Computed values

a polar o-phase (Pca21) ZrO2 (101) film with 5 layers of metal ions and vacuum on both sides (polar along c, both faces bare and identified by their as-cleaved polarity) was studied in r2SCAN on r2SCAN+rVV10 geometries (remark: not checked against measurements; the film left that phase as it relaxed, and what it became depends on the search), where its slab energy in excess of the bulk crystal divided by the total area of both surfaces equals 1.709 J m-2, its total energy relative to the bulk m-phase (P21/c) equals 840.9 meV per cation and its vacuum level of the positively polarized surface relative to the negatively polarized surface equals 0.00 eV.

a polar o-phase (Pca21) HfO2 (101) film with 8 layers of metal ions and vacuum on both sides (polar axis c, with 1 × (O²⁻ added on the positive face and O²⁻ taken off on the negative face) per 36 Å² cell) was studied in one-shot HSE06 on r2SCAN+rVV10 orbitals and geometries (remark: not checked against measurements; includes the effect of the field from its faces' net charge), where its slab energy in excess of the bulk crystal divided by the total area of both surfaces equals 1.874 J m-2, its total energy relative to the bulk m-phase (P21/c) equals 604.1 meV per cation and its total-energy difference from the pristine slab per charge pair introduced at the surfaces (negative = stabilizing) equals -0.258 eV.